crystal & symmetry & case & method & result & measured \\
\hline
Ni4Pd3Al & Fmmm & - & GAM & spin polarisation of the electronic states near the Fermi level -58.29 %; maximum site-projected spin moment 0.541 μB & - \\
Ir3Se2Te4 & C2/m & (110) surface, 7.7 Å film & DFT-r2SCAN & avg. NN distance r$_{NN}$ 2.484 angstrom; film thickness t from the outermost nuclear positions 7.332 angstrom; smallest interatomic separation 2.332 angstrom & - \\
Ti$_2$RhS$_4$ & C2/m, #12 & (001) face, 10.4 Å film & DFT-r2SCAN & E$_{surf}$ 1.63 J/m² & - \\
Ba$_2$CaS$_3$ & P$\bar{3}$m1, #164 & antimony-for-sulfur substitution (next to 3 Ba and 3 Ca), 1 in 12 & DFT-r2SCAN & calculated largest eigenvalue gap in the neighborhood of the Fermi level 0.943 eV; calculated HOMO-LUMO energy gap ΔE$_{HL}$ 0.337 eV & - \\
Mg$_2$La$_3$Au$_3$Sn & Amm2, #38 & (010) face, 6.5 Å film & DFT-PBEsol & E$_{surf}$ 1.16 J/m² & - \\
Ca$_6$S$_5$ & C2/m, #12 & chlorine-for-sulfur substitution (site 3 of 3), 1 in 15 & r2SCAN+D3(BJ) & substitution energy 1.00 eV & - \\
SrTiO$_3$ & R$\bar{3}$, #148 & - & DFT-HSE06 & calculated band gap 5.43 eV & SrTiO3 (perovskite, Pm-3m): band gap 3.26 eV \\
ordered PtGe$_{0.5}$Sn$_{0.5}$ & Pmmn, #59 & (100) face, 7.9 Å film & DFT-HSE06 & work function Φ 4.69 eV & - \\